DFT results

compound	symmetry	case	functional	remark	result
SrS2	I4/mcm, No. 140	substitutional Cl on the S site	r2SCAN with HSE06 band edges	further charges may be stable	number of unpaired electrons per defect of charge +1 0.00; number of unpaired electrons per defect of charge 0 1; number of unpaired electrons per defect of charge -1 0.00
C3H3InO6	P6_3, No. 173	substitutional F on the O site, direct coordinates 0.02 0.58 0.76, Wyckoff symbol 6c	r2SCAN+rVV10 with HSE06 band edges	-	number of unpaired electrons per defect of charge +1 0.00; number of unpaired electrons per defect of charge 0 1; number of unpaired electrons per defect of charge -1 0.00
BaIn2O4	P21/c	interstitial Ba	r2SCAN with HSE06 band edges	further charges may be stable	number of unpaired electrons per defect of charge +2 0.00; number of unpaired electrons per defect of charge +1 1
Ba7ZrB6O18	R-3, No. 148	substitutional N on the O site, 18f site, fractional coordinates 0.04, 0.15, 0.38	r2SCAN with HSE06 band edges	-	number of unpaired electrons per defect of charge +1 0.00; number of unpaired electrons per defect of charge 0 1; number of unpaired electrons per defect of charge -1 0.00
HgNa4P2	R-3m, No. 166	Hg antisite on the Na site, direct coordinates 0 0 0.4, Wyckoff symbol 6c	r2SCAN+rVV10 with HSE06 band edges	-	number of unpaired electrons per defect of charge +1 0.00; number of unpaired electrons per defect of charge 0 1; number of unpaired electrons per defect of charge -1 0.00
Hf2BaO5	C2/m, No. 12	O vacancy defect, crystallographic site 4i, (x, y, z) = (0.3, 0, 0.62)	r2SCAN with HSE06 band edges	further charges may be stable	number of unpaired electrons per defect of charge +2 0.00; number of unpaired electrons per defect of charge +1 1; number of unpaired electrons per defect of charge 0 0.00
Y2Se3	Fddd	Mn on Y's site, site 16g at 0.12 0.12 0.04	r2SCAN+rVV10 with HSE06 band edges	-	number of unpaired electrons per defect of charge +1 3; number of unpaired electrons per defect of charge 0 4; number of unpaired electrons per defect of charge -1 5
β-Sr2SiO4	P21/c	Li on Sr's site, site 4e at 0.31 0.16 0.08	r2SCAN with HSE06 band edges	further charges may be stable	number of unpaired electrons per defect of charge 0 1; number of unpaired electrons per defect of charge -1 0.00
SnSrO3	Imma, No. 74	substitutional Co on the Sn site	r2SCAN with HSE06 band edges	further charges may be stable; The perfect crystal gains by a distortion that a defect or a carrier set off in another calculation, so it is probably unstable at 0 K, and these numbers are for the undistorted form	number of unpaired electrons per defect of charge +2 3; number of unpaired electrons per defect of charge +1 2; number of unpaired electrons per defect of charge -1 4; number of unpaired electrons per defect of charge -2 3
ZnN6	P2_1/c, No. 14	N vacancy defect, crystallographic site 4e, x/a = 0.41, y/b = 0.57, z/c = 0.82	r2SCAN+rVV10 with HSE06 band edges	-	number of unpaired electrons per defect of charge +1 0.00; number of unpaired electrons per defect of charge 0 1; number of unpaired electrons per defect of charge -1 0.00
Ag2HgSnSe4	Pmn21	Ni on Sn's site	r2SCAN+rVV10 with HSE06 band edges	-	number of unpaired electrons per defect of charge 0 2
Be2Si2AsP3	C2, No. 5	substitutional O on the As site	r2SCAN with HSE06 band edges	-	number of unpaired electrons per defect of charge +1 0.00; number of unpaired electrons per defect of charge 0 1; number of unpaired electrons per defect of charge -1 0.00
IrY3O6	R-3, No. 148	O self-interstitial	r2SCAN with HSE06 band edges	further charges may be stable	number of unpaired electrons per defect of charge 0 0.00; number of unpaired electrons per defect of charge -1 1; number of unpaired electrons per defect of charge -2 0.00
NaAuI4O12	P1, No. 1	Au vacancy defect	r2SCAN with HSE06 band edges	further charges may be stable	number of unpaired electrons per defect of charge +3 0.00; number of unpaired electrons per defect of charge +1 2; number of unpaired electrons per defect of charge -1 0.00; number of unpaired electrons per defect of charge -3 0.00
zinc-blende ZnSe	F-43m, No. 216	substitutional Ru on the Zn site	r2SCAN with HSE06 band edges	-	number of unpaired electrons per defect of charge +2 0.00; number of unpaired electrons per defect of charge +1 1; number of unpaired electrons per defect of charge 0 2; number of unpaired electrons per defect of charge -1 3
SnGa4Sb2Se	I-42m, No. 121	Sb vacancy defect	r2SCAN+rVV10 with HSE06 band edges	-	number of unpaired electrons per defect of charge -1 0.00; number of unpaired electrons per defect of charge -2 1; number of unpaired electrons per defect of charge -3 0.00
ScY3O6	Cmc2_1, No. 36	O self-interstitial	r2SCAN with HSE06 band edges	-	number of unpaired electrons per defect of charge +2 0.00; number of unpaired electrons per defect of charge +1 1; number of unpaired electrons per defect of charge 0 0.00; number of unpaired electrons per defect of charge -1 1; number of unpaired electrons per defect of charge -2 0.00
2H-InCuO2	-	substitutional C on the O site	r2SCAN with HSE06 band edges	-	number of unpaired electrons per defect of charge 0 2; number of unpaired electrons per defect of charge -1 1
YRbS2	R-3m, No. 166	substitutional N on the S site	r2SCAN+rVV10 with HSE06 band edges	-	number of unpaired electrons per defect of charge +2 1; number of unpaired electrons per defect of charge +1 0.00; number of unpaired electrons per defect of charge 0 1; number of unpaired electrons per defect of charge -1 0.00
TiScSbO6	P-31c, No. 163	substitutional Cr on the Sc site	r2SCAN with HSE06 band edges	-	number of unpaired electrons per defect of charge +3 0.00; number of unpaired electrons per defect of charge +2 1; number of unpaired electrons per defect of charge +1 2; number of unpaired electrons per defect of charge 0 3; number of unpaired electrons per defect of charge -1 4
Al2La4O9	P2_1/c, No. 14	substitutional Cl on the O site, crystallographic site 4e, x/a = 0.43, y/b = 0, z/c = 0.11	r2SCAN with HSE06 band edges	further charges may be stable	number of unpaired electrons per defect of charge +1 0.00; number of unpaired electrons per defect of charge 0 1
Al11O15N	P1	interstitial N	r2SCAN with HSE06 band edges	further charges may be stable	number of unpaired electrons per defect of charge +3 0.00; number of unpaired electrons per defect of charge +2 1; number of unpaired electrons per defect of charge +1 2; number of unpaired electrons per defect of charge 0 1; number of unpaired electrons per defect of charge -1 0.00; number of unpaired electrons per defect of charge -3 0.00
Ti3Ca2O8	C2/m, No. 12	Ti self-interstitial	r2SCAN with HSE06 band edges	further charges may be stable	number of unpaired electrons per defect of charge +4 0.00; number of unpaired electrons per defect of charge +3 1
GaCdON	Pca2_1, No. 29	substitutional Co on the Ga site	r2SCAN with HSE06 band edges	-	number of unpaired electrons per defect of charge +2 0.00; number of unpaired electrons per defect of charge +1 5; number of unpaired electrons per defect of charge 0 4